When AuPtPdNi (P4mm) is calculated with r2SCAN, the states at the Fermi level is 0.67 per eV per atom.